formula & symmetry & system & method & remark & result \\
\hline
CaAl$_{4}$ & I4/mmm & (101)-oriented single crystal, current in the (101) plane at 90° to [010], completely diffuse boundary scattering at the surfaces & r2SCAN + a Boltzmann size-effect model & not checked against measurements; its bulk resistivity comes from a calculation that missed its lab check & electrical resistivity as a 5 nm thin film at 295 K 84.3 μΩ-cm; electrical resistivity as a 10 nm thin film at 295 K 64.9 μΩ-cm; electrical resistivity as a 20 nm thin film at 295 K 54.4 μΩ-cm \\
β-lithium aluminide & - & (111)-oriented single crystal, current direction [10$\bar{1}$], completely diffuse boundary scattering at the surfaces & r2SCAN + a Boltzmann size-effect model & not checked against measurements; its bulk resistivity comes from a calculation that missed its lab check & electrical resistivity as a 5 nm thin film at 295 K 77.2 μΩ-cm; electrical resistivity as a 10 nm thin film at 295 K 59.4 μΩ-cm; electrical resistivity as a 20 nm thin film at 295 K 49.2 μΩ-cm \\
Nb (niobium metal) & Im$\bar{3}$m & orientation-averaged, single crystal, diffuse surface scattering (p = 0) & RPBE + a Boltzmann size-effect model & the phonons aren't converged & electrical resistivity as a 5 nm thin film at 295 K 21.6 μΩ-cm; electrical resistivity as a 10 nm thin film at 295 K 19.5 μΩ-cm; electrical resistivity as a 20 nm thin film at 295 K 18.5 μΩ-cm; electrical resistivity as a 50 nm thin film at 295 K 18.0 μΩ-cm \\
Pd$_{2}$LaSi$_{2}$ & I4/mmm & (101)-oriented single crystal, current in the (101) plane at 90° to [010], completely diffuse boundary scattering at the surfaces & r2SCAN + a Boltzmann size-effect model & not checked against measurements; its bulk resistivity comes from a calculation that missed its lab check & electrical resistivity as a 5 nm thin film at 295 K 21.4 μΩ-cm; electrical resistivity as a 10 nm thin film at 295 K 17.1 μΩ-cm; electrical resistivity as a 20 nm thin film at 295 K 14.9 μΩ-cm \\
Pd$_{5}$MgP & P4/mmm & orientation-averaged, single crystal, diffuse surface scattering (p = 0) & RPBE + a Boltzmann size-effect model & not checked against measurements; its bulk resistivity comes from a calculation that missed its lab check & electrical resistivity as a 5 nm thin film at 295 K 32.1 μΩ-cm; electrical resistivity as a 10 nm thin film at 295 K 22.8 μΩ-cm; electrical resistivity as a 20 nm thin film at 295 K 17.7 μΩ-cm; electrical resistivity as a 50 nm thin film at 295 K 14.5 μΩ-cm \\
Ni$_{2}$LiSi & Fm$\bar{3}$m & (111)-oriented single crystal, current in the (111) plane at 90° to [10$\bar{1}$], completely diffuse boundary scattering at the surfaces & r2SCAN + a Boltzmann size-effect model & not checked against measurements; its bulk resistivity comes from a calculation that missed its lab check & electrical resistivity as a 5 nm thin film at 295 K 13.2 μΩ-cm; electrical resistivity as a 10 nm thin film at 295 K 9.89 μΩ-cm; electrical resistivity as a 20 nm thin film at 295 K 8.08 μΩ-cm \\
rocksalt lutetium monosulfide & Fm$\bar{3}$m & (001)-oriented single crystal, current direction [110], completely diffuse boundary scattering at the surfaces & r2SCAN + a Boltzmann size-effect model & not checked against measurements; its bulk resistivity comes from a calculation that missed its lab check; the phonons aren't converged & electrical resistivity as a 5 nm thin film at 295 K 32.2 μΩ-cm; electrical resistivity as a 10 nm thin film at 295 K 29.1 μΩ-cm; electrical resistivity as a 20 nm thin film at 295 K 27.6 μΩ-cm \\
LuSi (lutetium monosilicide) & Cmcm & (100)-oriented single crystal, current in the (100) plane at 90° to [001], completely diffuse boundary scattering at the surfaces & r2SCAN + a Boltzmann size-effect model & not checked against measurements; its bulk resistivity comes from a calculation that missed its lab check & electrical resistivity as a 5 nm thin film at 295 K 49.9 μΩ-cm; electrical resistivity as a 10 nm thin film at 295 K 40.9 μΩ-cm; electrical resistivity as a 20 nm thin film at 295 K 36.1 μΩ-cm \\
LuOs2Si2 & I4/mmm & (100) top surface, current along [010], single crystal with fully diffuse surfaces & r2SCAN + a Boltzmann size-effect model & not checked against measurements; its bulk resistivity comes from a calculation that missed its lab check & electrical resistivity as a 5 nm thin film at 295 K 38.2 μΩ-cm; electrical resistivity as a 10 nm thin film at 295 K 29.9 μΩ-cm; electrical resistivity as a 20 nm thin film at 295 K 25.4 μΩ-cm \\
NiMgGe & Pnma & orientation-averaged, single crystal, diffuse surface scattering (p = 0) & RPBE + a Boltzmann size-effect model & not checked against measurements; its bulk resistivity comes from a calculation that missed its lab check & electrical resistivity as a 5 nm thin film at 295 K 38.9 μΩ-cm; electrical resistivity as a 10 nm thin film at 295 K 30.6 μΩ-cm; electrical resistivity as a 20 nm thin film at 295 K 26.2 μΩ-cm; electrical resistivity as a 50 nm thin film at 295 K 23.6 μΩ-cm \\
CrB-type AlHf & - & (101)-oriented single crystal, current direction [10$\bar{1}$], completely diffuse boundary scattering at the surfaces & r2SCAN + a Boltzmann size-effect model & not checked against measurements; its bulk resistivity comes from a calculation that missed its lab check & electrical resistivity as a 5 nm thin film at 295 K 51.3 μΩ-cm; electrical resistivity as a 10 nm thin film at 295 K 39.5 μΩ-cm; electrical resistivity as a 20 nm thin film at 295 K 33.5 μΩ-cm \\
Ru$_{2}$Si & Pnma & (011)-oriented single crystal, current direction [100], completely diffuse boundary scattering at the surfaces & r2SCAN + a Boltzmann size-effect model & not checked against measurements; its bulk resistivity comes from a calculation that missed its lab check & electrical resistivity as a 5 nm thin film at 295 K 79.8 μΩ-cm; electrical resistivity as a 10 nm thin film at 295 K 68.0 μΩ-cm; electrical resistivity as a 20 nm thin film at 295 K 62.3 μΩ-cm \\